Task: estimate the HSE06 (relaxed in HSE06) result for a-In2O3:H_i (remark: a learned potential made the glass; probably too shallow; leaves out levels buried in the valence band).
Answer: standard deviation over sites of the occupied Kohn-Sham level of H, charge -1 0.15 eV